Formula	Space group	System	Theory	Result
Ag2HgSnSe4	Pmn21	+3% uniaxial strain along [010]	DFT (r2SCAN)	maximum first-shell bond length around silver 2.693 Å; avg. transverse strain εT -1.103 %
C14H18Br2At2N2	P-1	-0.75% uniaxial strain along [100]	DFT (r2SCAN)	average volume per atom 13.3 Å^3/atom
CuTa2O6	Cmmm	-	DFT (PBEsol)	average volume per atom 11.4 Å^3/atom
Y3ZrO	Pm-3m	-	DFT (PBEsol)	bulk modulus 81 GPa
GaAlPAs	P3m1	-1.5% biaxial strain in the (0001) plane	LDA (VWN)	conduction-band effective mass 0.25 mₑ
Y4IrSe3	Cmmm	-	DFT (PBEsol)	E_f -1.56 eV per atom
Au4Ag3	Immm	-	DFT (PBEsol)	DOS near EF (about ±0.2 eV) 0.243 states/eV per atom; polycrystalline shear modulus in the Voigt-Reuss-Hill approximation 33.12 GPa; Young's modulus (Voigt–Reuss–Hill average) 92.59 GPa; ν (Hill average) 0.398; polycrystalline longitudinal elastic wave velocity vl 3.527 km/s; aggregate shear-wave velocity VS 1.453 km/s
PbCoS2	P4/nmm	-	WC	DOS near EF (about ±0.2 eV) 0.762 states/eV per atom; spin polarization around the Fermi energy -24.82 %; largest single-site spin moment (m_max) 0.434 μB